First-principles data

formula & space group & functional & formation energy [eV per atom] & expt. \\
\hline
C$_{24}$H$_{32}$CdN$_{4}$O$_{14}$S$_{2}$ & P$\bar{1}$ & r²SCAN+rVV10 & -0.48 & - \\
Ag1 Cl2 F2 K2 & Cmce & r²SCAN & -1.95 & - \\
pašavaite (Pd$_{3}$Pb$_{2}$Te$_{2}$) & - & r²SCAN & -0.41 & - \\
C$_{10}$H$_{2}$N$_{4}$O$_{8}$Pb$_{3}$ & C2/c & r²SCAN+rVV10 & -0.67 & - \\
K2NpPuS4 & P2/m & r²SCAN+rVV10 & -1.97 & - \\
In2 Pd1 Pt3 Te6 & P$\bar{3}$m1 & r²SCAN+rVV10 & -0.47 & - \\
Cr1 Cu1 Mn2 N1 & P$\bar{4}$m2 & r²SCAN & -0.32 & - \\
KHgCl3 & C2/m & r²SCAN+rVV10 & -1.42 & KHgCl3 (phase not stated): formation enthalpy -671.1 kJ/mol \\